DFT results

Task: estimate the r2SCAN result for a Si dangling bond (backed by three Si, a centre of the Pb family) with added H near the interface of Si2N2O on Si(001) (0.9 Å into the Si from interface 1) (remark: one site in one model; this method missed its lab check).
Answer: relaxed Si-H bond length, charge 0 1.479 Å, harmonic ν(Si-H) at charge state 0 2234 cm^-1, anharmonic ν̃(Si–H) stretch, charge state 0 2163 cm^-1, harmonic ν̃(Si–D) for defect charge 0 1608 cm^-1 and anharmonic Si-D stretch wavenumber at charge state 0 1571 cm^-1

Q: What does r2SCAN give for a Si vacancy with added 4 H near the interface of SiO2 on Si(001) (model 3) (depth in Si = 3.4 Å, relative to interface 1) (remark: one site in one model; this method missed its lab check)?
A: The relaxed Si-H bond length, charge 0 is 1.482 Å, the harmonic ν(Si-H) at charge state 0 is 2217 cm^-1, the anharmonic ν̃(Si–H) stretch, charge state 0 is 2145 cm^-1, the harmonic ν̃(Si–D) for defect charge 0 is 1595 cm^-1 and the anharmonic Si-D stretch wavenumber at charge state 0 is 1558 cm^-1.

Q: What does ωB97X-D3(BJ) give for gaseous c-Si6H12 (name: cyclohexasilane)?
A: The bond distance d(Si–H) is 1.490 Å and the r(Si–Si) is 2.326 Å.

Q: What does r2SCAN give for a Si dangling bond (backed by two Si and one O) with added H near the interface of HfO2/SiO2 on Si(001) (0.5 Å into the Si from interface 4, the lower (001) face of Si against SiO2) (remark: one site in one model; this method missed its lab check)?
A: The relaxed Si-H bond length, charge 0 is 1.488 Å, the harmonic ν(Si-H) at charge state 0 is 2178 cm^-1, the anharmonic ν̃(Si–H) stretch, charge state 0 is 2108 cm^-1, the harmonic ν̃(Si–D) for defect charge 0 is 1567 cm^-1 and the anharmonic Si-D stretch wavenumber at charge state 0 is 1531 cm^-1.

Task: estimate the r2SCAN result for a near-interfacial Si DB (three back bonds to C) with added H in a stack of SiO2 on (1-100)-face 4H-SiC (Δz = 0.3 Å into 4H-SiC from interface 1) (remark: one site in one model; this method missed its lab check).
Answer: relaxed Si-H bond length, charge 0 1.478 Å, harmonic ν(Si-H) at charge state 0 2248 cm^-1, anharmonic ν̃(Si–H) stretch, charge state 0 2183 cm^-1, harmonic ν̃(Si–D) for defect charge 0 1618 cm^-1 and anharmonic Si-D stretch wavenumber at charge state 0 1584 cm^-1

Task: estimate the r2SCAN result for O-deficient site (V_O) with added H close to the a-Al2O3/a-SiO2 interface (0.6 Å into the a-Al2O3 from interface 1) (remark: one site in one model; this method missed its lab check).
Answer: relaxed Si-H bond length, charge +1 1.469 Å, harmonic ν(Si-H) at charge state +1 2301 cm^-1, anharmonic ν̃(Si–H) stretch, charge state +1 2241 cm^-1, harmonic ν̃(Si–D) for defect charge +1 1656 cm^-1 and anharmonic Si-D stretch wavenumber at charge state +1 1624 cm^-1

Q: What does ωB97X-D3(BJ) give for gaseous Si2H5Cl (name: chlorodisilane)?
A: The bond distance d(Si–H) is 1.483 Å, the Si–Si distance is 2.327 Å and the bond distance d(Si–Cl) is 2.064 Å.

Q: What does ωB97X-D3(BJ) give for gaseous Si2H4 (name: disilene)?
A: The bond distance d(Si–H) is 1.475 Å and the Si–Si distance is 2.111 Å.